DFT results

| Compound | Space group | Case | Theory | Outward relaxation of surface Au atoms relative to the slab center [Å] |
|---|---|---|---|---|
| AuInSe2(001) surface | I-42m, #121 | top layer Au, then 2 Se | r2SCAN+rVV10 | -0.03 |